FeVB2O6 (P2_1/c, No. 14) was studied in spin-polarised G₀W₀@HSE06 (with PBEsol+U's spin-orbit coupling added), where its splitting of the conduction edge between the spins by G0W0 from HSE06 with spin-orbit coupling equals 0.00 eV, its band gap by G0W0 from HSE06 with spin-orbit coupling equals 3.40 eV and its margin from the conduction edge up to the lowest empty d level by G0W0 from HSE06 with spin-orbit coupling equals 0.00 eV.